DFT results

formula  space group  theory  result
YMgPt2  P4/mmm  r²SCAN  imaginary part of the dielectric constant due to interband transitions at 3 eV 6.1; imaginary part of the dielectric constant due to interband transitions at 5 eV 7.4
Ti6Ir5Pt  C2/m  r²SCAN  plasma energy 2.88 eV; r.m.s. Fermi speed 2.90 ×10⁵ m/s; electrical resistivity times electron MFP 19.6 ×10⁻¹⁶ Ω m²; minimum plasma energy ħω_p 2.55 eV; max. plasma freq. 3.25 eV; electrical resistivity times electron mean free path (ρ·λ) for transport along the best axis 16.9 ×10⁻¹⁶ Ω m²
monoclinic Rb3Ba2NpO6  C2/m, no. 12  r²SCAN  volume per atom 20.4 Å^3/atom
tetragonal NbPdAu2  P4/mmm, no. 123  r²SCAN  enthalpy of formation -0.18 eV atom⁻¹
tetragonal Ba2LuS3Br  P4/nmm, no. 129  r2SCAN+rVV10  modulus of the bromine nuclear quadrupole coupling e²Qq/h 9.55 MHz; highest pure quadrupole resonance frequency of bromine 4.77 MHz
monoclinic Ac5Np2S12  C2/m, no. 12  r2SCAN+rVV10  largest magnetic moment from the spin density integrated over an atomic sphere 2.64 Bohr magnetons
tetragonal Ti2Rh9Sn  P4/mmm, no. 123  r²SCAN  ε′(633 nm) -7.0; ε″(633 nm) 38
tetragonal Ti5Al2Sn  I4/mcm, no. 140  r²SCAN  plasma energy 1.84 eV; r.m.s. Fermi speed 1.73 ×10⁵ m/s; electrical resistivity times electron MFP 27.8 ×10⁻¹⁶ Ω m²; minimum plasma energy ħω_p 1.80 eV; max. plasma freq. 1.91 eV; electrical resistivity times electron mean free path (ρ·λ) for transport along the best axis 25.9 ×10⁻¹⁶ Ω m²
orthorhombic Sc5Sb4Te  Immm, no. 71  r2SCAN+rVV10  second-order elastic constant C11 127 GPa; second-order elastic constant C12 23.7 GPa; second-order elastic constant C13 64.7 GPa; second-order elastic constant C22 172 GPa; second-order elastic constant C23 23.7 GPa; second-order elastic constant C33 126 GPa
tetragonal Rh5Pd  P4/mmm, no. 123  r²SCAN  product of resistivity and electron mean free path along the least favourable axis 5.18 ×10⁻¹⁶ Ω m²
monoclinic Ca8Mg2Pt  C2/m, no. 12  r²SCAN  absorption cross section per unit volume of a small sphere in water from 400 to 700 nm 56 μm²/μm³; absorption cross section per unit volume of a small sphere in water from 700 to 1350 nm 5.9 μm²/μm³
MnGa2Se3S  P1  r²SCAN  second-order elastic constant C45 -0.2 GPa; second-order elastic constant C46 0.1 GPa; second-order elastic constant C56 0.7 GPa